First-principles data

compound; space group; method; result
wolframite nickel tungstate; -; r2SCAN+U; "spin-spiral energy gain over the lowest collinear state 0.0 meV per magnetic atom; fraction of the spin-twist energy cost canceled by competing exchange interactions 5 %; angular deviation δθ from collinearity for the nearest twisted spin pair in the magnetic spiral 0.00 deg; turn angle per unit length of the magnetic spiral 0 ° per nm"
trigonal BaRu2O6; P-31m; r2SCAN meta-GGA; "spin-spiral energy gain over the lowest collinear state 0.0 meV per magnetic atom; angular deviation δθ from collinearity for the nearest twisted spin pair in the magnetic spiral 0.00 deg; turn angle per unit length of the magnetic spiral 0 ° per nm"
tetragonal FeRhAl2; P4/mmm; r2SCAN meta-GGA; "spin-spiral energy gain over the lowest collinear state 0.0 meV per magnetic atom; turn angle per unit length of the magnetic spiral 0 ° per nm; angular deviation δθ from collinearity for the nearest twisted spin pair in the magnetic spiral 0.00 deg; fraction of the spin-twist energy cost canceled by competing exchange interactions 0.00 %"
Ca4VO5; R-3m; r2SCAN meta-GGA; "spin-spiral energy gain over the lowest collinear state 6.0 meV per magnetic atom; turn angle per unit length of the magnetic spiral 361 ° per nm; spin-spiral wavelength λ 10 Å; angular deviation δθ from collinearity for the nearest twisted spin pair in the magnetic spiral 60 deg"
monoclinic LiCuMgCrO4; P2/m; r2SCAN+U; "spin-spiral energy gain over the lowest collinear state 1.1 meV per magnetic atom; turn angle per unit length of the magnetic spiral 246 ° per nm; spin-spiral wavelength λ 15 Å; angular deviation δθ from collinearity for the nearest twisted spin pair in the magnetic spiral 71 deg"
triclinic Zr2MoO6; P-1; r2SCAN+U; "spin-spiral energy gain over the lowest collinear state 0.0 meV per magnetic atom; angular deviation δθ from collinearity for the nearest twisted spin pair in the magnetic spiral 0.00 deg; turn angle per unit length of the magnetic spiral 0 ° per nm"
monoclinic CdFe2Mo2O10; P21/c; r2SCAN+U; "spin-spiral energy gain over the lowest collinear state 1.5 meV per magnetic atom; turn angle per unit length of the magnetic spiral 199 ° per nm; spin-spiral wavelength λ 18 Å; angular deviation δθ from collinearity for the nearest twisted spin pair in the magnetic spiral 69 deg"
orthorhombic CuMg2NiO4; Imma; r2SCAN+U; "spin-spiral energy gain over the lowest collinear state 0.9 meV per magnetic atom; turn angle per unit length of the magnetic spiral 232 ° per nm; spin-spiral wavelength λ 15 Å; angular deviation δθ from collinearity for the nearest twisted spin pair in the magnetic spiral 54 deg"
MnGeO4; P2/c; r2SCAN meta-GGA; "spin-spiral energy gain over the lowest collinear state 0.0 meV per magnetic atom; fraction of the spin-twist energy cost canceled by competing exchange interactions 15 %; angular deviation δθ from collinearity for the nearest twisted spin pair in the magnetic spiral 0.00 deg; turn angle per unit length of the magnetic spiral 0 ° per nm"
monoclinic La6Gd2O11; Pm; r2SCAN meta-GGA; "spin-spiral energy gain over the lowest collinear state 0.0 meV per magnetic atom; angular deviation δθ from collinearity for the nearest twisted spin pair in the magnetic spiral 0.00 deg; turn angle per unit length of the magnetic spiral 0 ° per nm"
monoclinic MgVO2; C2/m; r2SCAN+U; "spin-spiral energy gain over the lowest collinear state 10.3 meV per magnetic atom; turn angle per unit length of the magnetic spiral 432 ° per nm; spin-spiral wavelength λ 8 Å; angular deviation δθ from collinearity for the nearest twisted spin pair in the magnetic spiral 65 deg"
orthorhombic Sr2IrO5; Pna21; r2SCAN meta-GGA; "spin-spiral energy gain over the lowest collinear state 2.3 meV per magnetic atom; turn angle per unit length of the magnetic spiral 199 ° per nm; spin-spiral wavelength λ 18 Å"